{"compound": "Sc₇Au₂Te₂", "space_group": "Imm2", "method": "r2SCAN meta-GGA", "density [g/cm³]": 6.31, "energy above competing phases [meV/atom]": 24, "cohesive energy [eV/atom]": 4.44, "states at Fermi level [per eV per atom]": 0.76}
{"compound": "BaPbTi2O6", "space_group": "Amm2", "method": "r2SCAN meta-GGA", "density [g/cm³]": 6.83, "energy above competing phases [meV/atom]": 3, "cohesive energy [eV/atom]": 6.10}